DFT results

Within LDA + Kubo-Greenwood on PBEsol geometries, structurally amorphous VSi2 (melt-quenched, begun with parallel moments, atoms at rest) (remark: the same calculation in PBEsol missed its lab check on glasses; such Si-rich glasses come out far too low; not fully relaxed; a learned potential made the glass) is found to have a single-channel residual resistivity for spin along the starting moments of 400 μΩ-cm and a ρ0 of the antiparallel-spin channel alone, relative to the starting moments of 400 μΩ-cm.